Calculated properties

Fe5Co2 (C2/m) by mBEEF -> theoretical band gap 0.00 eV
Y4Ag3Cd (P4/mmm) by mTASK -> theoretical band gap 0.00 eV
orthorhombic PbS₂ (Pnma) by LDA -> theoretical band gap 0.21 eV
La2CoAg (P4/mmm) by r²SCAN -> theoretical band gap 0.00 eV
Ru3Ni (Pmm2), +0.75% biaxial strain in the (001) plane by PBEsol -> theoretical band gap 0.00 eV
tetragonal Nb₆Co (I4/mmm), uniaxially strained by -0.75% along [001] by TASK -> theoretical band gap 0.00 eV
tetragonal GaCd₂LiS₄ (I-4), +4.5% (001) biaxial strain by r²SCAN -> theoretical band gap 2.07 eV
cubic WO₂ (Fm-3m) by r²SCAN+SOC -> theoretical band gap 0.00 eV
InSbSSe2 (P3m1), -1% uniaxial strain along [11-20] by OFR2 -> theoretical band gap 0.51 eV
rhombohedral MgCN₂ (R-3m), (11-20) plane strained biaxially by -1.5%, remaining dimensions unchanged by HSE06 -> theoretical band gap 5.21 eV
orthorhombic Ni₂Y₇TeSe (Imm2), uniaxially strained by -0.5% along [001] by HSE06 -> theoretical band gap 0.00 eV
monoclinic ordered Ga₀.₂In₀.₈As₀.₂Sb₀.₈ (Cm) by HSE06 -> theoretical band gap 0.26 eV
CaAu5Pb2 (Immm) by HSE06 -> theoretical band gap 0.00 eV
tetragonal Ag₂USi₂ (I4/mmm) by HSE06 -> theoretical band gap 0.00 eV
monoclinic NiNa₂O₃ (C2/m), lattice parameters set to Na₂PdO₃ values by CAM-B3LYP -> theoretical band gap 5.05 eV
BeZn4S3Se2 (R3m) by HSE06 -> theoretical band gap 2.74 eV